Relaxed structures from a DFT study of the reaction SiH2Cl2(g) + H* → SiH2Cl* + HCl(g) (exchange with a surface group; the molecule's Cl atom bonds to the surface group's H atom, and the rest of the molecule stays on the surface) at a surface N atom on H-covered GaN(000-1)

They can include metastable forms and reference structures, such as a clean host or a free molecule. Learned potentials proposed many of the starting structures, and made any amorphous part.

A slab (Cl2Ga48H29N51Si), relaxed in r2SCAN+rVV10 with the first 45 atoms held:
131
Lattice="11.0051 0 0 -5.5026 9.5307 0 0 0 27.5" pbc="T T F"
H 0.884 0.057 6
H 2.359 0.795 6
H 7.762 2.325 6
H 6.386 3.234 6
H 7.861 3.972 6
H 2.26 5.502 6
H 0.884 6.411 6
H 2.359 7.149 6
H -3.243 8.679 6
N 1.834 0 6.337
N 7.337 3.177 6.337
N 1.834 6.354 6.337
H 7.337 0 6.707
H -0.917 1.588 6.707
H 4.586 1.588 6.707
H 1.834 3.177 6.707
H -0.917 4.765 6.707
H 4.585 4.765 6.707
H -3.668 6.354 6.707
H -0.917 7.942 6.707
H 4.585 7.942 6.707
Ga 1.834 0 8.277
Ga 7.337 0 8.277
Ga -0.917 1.588 8.277
Ga 4.586 1.588 8.277
Ga 1.834 3.177 8.277
Ga 7.337 3.177 8.277
Ga -0.917 4.765 8.277
Ga 4.585 4.765 8.277
Ga -3.668 6.354 8.277
Ga 1.834 6.354 8.277
Ga -0.917 7.942 8.277
Ga 4.585 7.942 8.277
N 3.668 0 8.915
N 9.171 0 8.915
N 0.917 1.588 8.915
N 6.42 1.588 8.915
N -1.834 3.177 8.915
N 3.668 3.177 8.915
N 0.917 4.765 8.915
N 6.42 4.765 8.915
N -1.834 6.354 8.915
N 3.668 6.354 8.915
N -4.585 7.942 8.915
N 0.917 7.942 8.915
Ga 9.172 0 10.85
Ga -1.835 6.355 10.85
Ga 3.666 0 10.859
Ga 0.918 1.587 10.859
Ga 6.422 1.593 10.864
Ga 3.668 3.176 10.85
Ga 9.165 3.177 10.864
Ga 0.92 4.77 10.865
Ga 6.422 4.761 10.865
Ga 3.663 6.354 10.865
Ga -4.585 7.944 10.86
Ga 0.92 7.938 10.864
N 1.834 0 11.511
N 7.338 0 11.498
N -0.914 1.588 11.505
N 4.584 1.585 11.506
N 1.832 3.173 11.506
N 7.337 3.177 11.517
N -0.918 4.766 11.498
N 4.585 4.765 11.498
N -3.67 6.357 11.507
N 1.834 6.354 11.517
N -0.919 7.945 11.505
N 4.589 7.943 11.507
Ga 1.834 -0.001 13.446
Ga 7.325 0.001 13.439
Ga -0.918 1.594 13.445
Ga 4.591 1.586 13.447
Ga 1.829 3.18 13.447
Ga -0.91 4.755 13.439
Ga 4.591 4.775 13.44
Ga 7.331 6.351 13.449
Ga -0.912 7.945 13.445
Ga 4.585 7.936 13.449
Ga 7.337 3.177 13.471
Ga 1.835 6.354 13.471
N 9.168 0.002 14.092
N 0.92 1.578 14.115
N 6.414 1.579 14.093
N -1.821 3.176 14.097
N 3.669 3.179 14.089
N 0.911 4.756 14.093
N 6.414 4.775 14.095
N -1.831 6.352 14.092
N 3.68 6.354 14.095
N -4.579 7.953 14.117
N 0.91 7.953 14.097
N -1.845 9.528 14.115
Ga 3.662 -0.001 16.044
Ga 0.919 1.583 16.045
Ga 3.671 3.182 16.014
Ga -1.828 6.341 16.014
Ga -4.586 7.942 16.05
Ga 3.654 9.53 16.013
Ga 6.46 1.653 16.056
Ga 9.095 3.182 16.058
Ga 6.451 4.698 16.06
Ga 0.953 4.833 16.056
Ga 3.594 6.348 16.06
Ga 0.96 7.879 16.058
N 7.329 0.001 16.639
N 4.593 1.586 16.611
N 10.084 1.587 16.636
N 1.828 3.183 16.611
N -0.913 4.759 16.639
N 4.586 4.767 16.639
N -3.658 6.348 16.614
N -0.916 7.938 16.635
N 4.575 7.948 16.613
N 7.338 3.176 16.669
N 1.833 6.355 16.669
N 1.837 0.005 16.791
H 4.543 1.624 17.633
H 1.887 3.158 17.633
H 7.318 6.372 17.637
H 4.611 7.935 17.636
H 7.349 0.002 17.659
H 10.085 1.569 17.656
H 4.576 4.749 17.66
H -0.921 4.776 17.659
H -0.932 7.93 17.656
Si 1.84 0.01 18.589
H 0.6 0.726 18.969
H -2.423 8.824 18.971
Cl 2.927 1.892 19.322
Cl 6.253 7.658 19.325

A slab (Cl2Ga48H29N51Si), relaxed in r2SCAN+rVV10 with the first 45 atoms held:
131
Lattice="11.0051 0 0 -5.5026 9.5307 0 0 0 27.5" pbc="T T F"
H 0.884 0.057 6
H 2.359 0.795 6
H 7.762 2.325 6
H 6.386 3.234 6
H 7.861 3.972 6
H 2.26 5.502 6
H 0.884 6.411 6
H 2.359 7.149 6
H -3.243 8.679 6
N 1.834 0 6.337
N 7.337 3.177 6.337
N 1.834 6.354 6.337
H 7.337 0 6.707
H -0.917 1.588 6.707
H 4.586 1.588 6.707
H 1.834 3.177 6.707
H -0.917 4.765 6.707
H 4.585 4.765 6.707
H -3.668 6.354 6.707
H -0.917 7.942 6.707
H 4.585 7.942 6.707
Ga 1.834 0 8.277
Ga 7.337 0 8.277
Ga -0.917 1.588 8.277
Ga 4.586 1.588 8.277
Ga 1.834 3.177 8.277
Ga 7.337 3.177 8.277
Ga -0.917 4.765 8.277
Ga 4.585 4.765 8.277
Ga -3.668 6.354 8.277
Ga 1.834 6.354 8.277
Ga -0.917 7.942 8.277
Ga 4.585 7.942 8.277
N 3.668 0 8.915
N 9.171 0 8.915
N 0.917 1.588 8.915
N 6.42 1.588 8.915
N -1.834 3.177 8.915
N 3.668 3.177 8.915
N 0.917 4.765 8.915
N 6.42 4.765 8.915
N -1.834 6.354 8.915
N 3.668 6.354 8.915
N -4.585 7.942 8.915
N 0.917 7.942 8.915
Ga 9.171 -0.001 10.849
Ga 3.663 0 10.863
Ga 0.92 1.584 10.865
Ga 6.422 1.593 10.864
Ga 3.666 3.178 10.85
Ga 9.167 3.177 10.865
Ga 0.918 4.767 10.86
Ga 6.422 4.761 10.863
Ga -1.833 6.353 10.85
Ga 3.666 6.354 10.86
Ga -4.583 7.947 10.864
Ga 0.919 7.94 10.86
N 1.835 0 11.517
N 4.584 1.588 11.496
N 10.087 1.587 11.499
N 1.831 3.181 11.509
N 7.337 3.177 11.514
N -0.913 4.766 11.51
N 4.584 4.769 11.505
N -3.667 6.354 11.498
N 1.834 6.353 11.512
N -0.913 7.942 11.505
N 4.583 7.939 11.506
N 1.833 9.527 11.505
Ga 7.333 0.005 13.445
Ga -0.911 1.598 13.441
Ga 4.59 1.578 13.436
Ga 4.591 4.768 13.445
Ga 1.833 6.348 13.448
Ga 7.325 6.354 13.439
Ga -0.919 7.948 13.443
Ga 4.59 7.94 13.446
Ga 1.834 0 13.471
Ga 1.826 3.177 13.453
Ga 7.338 3.179 13.467
Ga -0.912 4.76 13.454
N 9.172 0.001 14.095
N 0.912 1.597 14.095
N 6.413 1.579 14.089
N -1.823 3.177 14.094
N 3.671 3.174 14.085
N 0.923 4.776 14.131
N 6.414 4.776 14.093
N -1.838 6.357 14.092
N 3.658 6.354 14.114
N 0.921 7.933 14.11
N 6.412 7.932 14.096
N -1.821 9.529 14.098
Ga 9.177 0.009 16.018
Ga 6.45 1.664 16.049
Ga 3.674 3.165 16.005
Ga -1.849 6.352 16.013
Ga 3.663 6.353 16.043
Ga 0.925 7.938 16.032
Ga 3.593 0.004 16.06
Ga 0.954 1.52 16.059
Ga 9.095 3.174 16.058
Ga 6.46 4.702 16.056
Ga 0.918 4.764 16.081
Ga -4.545 8.004 16.059
N 7.33 0.014 16.61
N -0.914 1.593 16.64
N 4.589 1.582 16.636
N 1.848 3.162 16.611
N -0.935 4.77 16.615
N 4.586 4.757 16.614
N 7.328 6.354 16.639
N -0.914 7.939 16.634
N 4.589 7.943 16.629
N 7.335 3.178 16.669
N -3.667 9.526 16.672
N 1.837 6.353 16.796
H 1.831 3.198 17.634
H -0.893 4.764 17.638
H 4.56 4.763 17.636
H 1.861 9.519 17.629
H -0.915 1.59 17.661
H 4.578 1.612 17.656
H -3.662 6.349 17.66
H -0.913 7.918 17.655
H 4.563 7.944 17.65
H 2.6 7.967 18.533
Si 1.888 6.631 18.572
H 0.622 7.195 19.126
Cl 0.847 4.598 19.232
Cl 3.635 5.864 19.565

A slab (ClGa48H28N51Si), relaxed in r2SCAN+rVV10 with the first 45 atoms held:
129
Lattice="11.0051 0 0 -5.5026 9.5307 0 0 0 27.5" pbc="T T F"
H 0.884 0.057 6
H 2.359 0.795 6
H 7.762 2.325 6
H 6.386 3.234 6
H 7.861 3.972 6
H 2.26 5.502 6
H 0.884 6.411 6
H 2.359 7.149 6
H -3.243 8.679 6
N 1.834 0 6.337
N 7.337 3.177 6.337
N 1.834 6.354 6.337
H 7.337 0 6.707
H -0.917 1.588 6.707
H 4.586 1.588 6.707
H 1.834 3.177 6.707
H -0.917 4.765 6.707
H 4.585 4.765 6.707
H -3.668 6.354 6.707
H -0.917 7.942 6.707
H 4.585 7.942 6.707
Ga 1.834 0 8.277
Ga 7.337 0 8.277
Ga -0.917 1.588 8.277
Ga 4.586 1.588 8.277
Ga 1.834 3.177 8.277
Ga 7.337 3.177 8.277
Ga -0.917 4.765 8.277
Ga 4.585 4.765 8.277
Ga -3.668 6.354 8.277
Ga 1.834 6.354 8.277
Ga -0.917 7.942 8.277
Ga 4.585 7.942 8.277
N 3.668 0 8.915
N 9.171 0 8.915
N 0.917 1.588 8.915
N 6.42 1.588 8.915
N -1.834 3.177 8.915
N 3.668 3.177 8.915
N 0.917 4.765 8.915
N 6.42 4.765 8.915
N -1.834 6.354 8.915
N 3.668 6.354 8.915
N -4.585 7.942 8.915
N 0.917 7.942 8.915
Ga 9.171 0 10.847
Ga -1.834 6.352 10.849
Ga 3.668 0.001 10.858
Ga 0.92 1.591 10.863
Ga 6.422 1.593 10.863
Ga 3.665 3.178 10.853
Ga 9.166 3.18 10.863
Ga 0.921 4.769 10.868
Ga 6.419 4.761 10.864
Ga 3.662 6.352 10.866
Ga -4.584 7.944 10.858
Ga 0.922 7.935 10.864
N 7.337 -0.001 11.5
N -0.918 1.588 11.499
N 4.585 1.585 11.504
N 1.833 3.176 11.512
N 7.336 3.177 11.514
N -0.918 4.766 11.502
N 4.585 4.766 11.503
N -3.67 6.357 11.507
N 1.835 6.355 11.522
N -0.918 7.944 11.503
N 4.59 7.942 11.506
N -3.667 9.528 11.507
Ga 1.83 0.004 13.439
Ga -0.921 1.594 13.435
Ga 4.59 1.6 13.444
Ga -0.896 4.756 13.448
Ga 4.588 4.768 13.448
Ga 7.334 6.346 13.445
Ga -0.91 7.941 13.438
Ga 4.582 7.933 13.442
Ga 1.82 9.529 13.439
Ga 1.833 3.19 13.466
Ga 7.338 3.179 13.464
Ga 1.829 6.344 13.481
N 3.661 0 14.105
N 0.911 1.572 14.085
N 6.417 1.579 14.094
N -1.824 3.176 14.093
N 3.679 3.177 14.099
N 0.911 4.763 14.114
N 6.417 4.775 14.097
N -1.833 6.354 14.093
N 3.682 6.357 14.103
N -4.581 7.95 14.115
N 0.908 7.953 14.097
N 3.665 9.527 14.091
Ga 3.689 0.009 16.014
Ga 9.163 0.004 16.006
Ga 0.931 1.694 16.014
Ga 6.463 1.659 16.048
Ga 9.095 3.19 16.05
Ga -1.818 6.333 16.009
Ga 6.42 7.938 16.03
Ga 3.588 3.185 16.058
Ga 6.441 4.686 16.054
Ga 1.001 4.761 16.138
Ga 3.586 6.338 16.063
Ga 0.964 7.864 16.051
N 4.596 1.59 16.63
N 10.084 1.587 16.615
N -0.914 4.761 16.647
N 4.588 4.766 16.639
N -3.666 6.348 16.619
N -0.92 7.942 16.637
N 4.591 7.949 16.649
N 1.829 9.528 16.632
N 1.843 0.006 16.75
N 1.834 3.157 16.696
N 7.34 3.176 16.687
N 1.835 6.358 16.69
H -0.92 1.606 17.634
H 4.595 1.609 17.649
H -3.647 6.348 17.638
H 4.563 4.748 17.659
H -0.939 4.763 17.667
H -0.925 7.916 17.657
H 4.562 7.946 17.668
H 1.853 9.528 17.651
Si 1.836 0.243 18.452
H 2.874 1.173 18.935
H 0.505 0.636 18.97
Cl -3.246 8.003 19.494
